DFT results

At the PBE level, PbSiC2 (space group P3m1) shows a length of lattice vector a of 3.407 Å, a cell parameter along the c axis of 5.710 Å, a density of 7.504 g/cm³, a mean nearest-neighbor separation of 1.987 Å, a minimum first-shell distance around Pb of 2.195 Å and a longest Pb–X distance (X = first-shell neighbor) of 2.327 Å. At the PBE level, SSeSn$_4$Te$_2$ (space group P2/m) (-3% biaxial strain in the (001) plane) shows an E(ε) − E(0) of 11.89 meV per atom and an average in-plane stress (tensile positive) of -2.099 GPa. According to PBE+D3(BJ), MoSe$_4$Ta (space group P$\bar{6}$m2) (+2.4% uniaxial strain along [1-100]) has a ⟨ε$_⊥$⟩ of -0.441 %. At the PBE+D3 level, Li2CuTeS3I (space group Cm) (+2% biaxial strain in the (010) plane) shows a hole conductivity effective mass (directional harmonic mean) of 0.752 mₑ. According to PBE, CZTSe (space group I$\bar{4}$2m) (+0.5% biaxial strain in the (100) plane) has an E(ε) − E(0) of 0.235 meV per atom and an average in-plane stress (tensile positive) of 0.315 GPa. At the PW91 level, Pt4SiGe3 (space group Pm) (+1% biaxial strain in the (010) plane, other dimensions held) shows a calculated E$_{gap}$ of 0.0 eV. According to LDA+U, barium iron niobate (space group P4/mmm) (-3% biaxial strain in the (001) plane) (remark: not the ground state; doubtful) has a volume of 13 Å3/atom. According to PBE, an ultrathin sheet of tungsten disulfide has a calculated E$_{gap}$ of 1.9 eV.